At the vdW-DF-cx level, tetragonal Mg2GeO4 (magnesium orthogermanate) [I4/mmm, #139] (external pressure of 16 GPa) shows a conduction-band effective mass of 0.32 m_e.
At the DFT (PBEsol) level, Ga4AlP5 [R3m] (+1.6% biaxial strain in the (0001) plane) (remark: doubtful) shows a conduction-band effective mass of 0.19 m_e.
At the hybrid DFT (HSE06) level, tetragonal CaTiO3 [I4/mcm] (+1.5% uniaxial strain along [110]) (remark: doubtful) shows a conduction-band effective mass of 0.77 m_e.
At the PBEsol+D3 level, rhombohedral InGa3Al2N6 [R3, #146] shows a conduction-band effective mass of 0.20 m_e.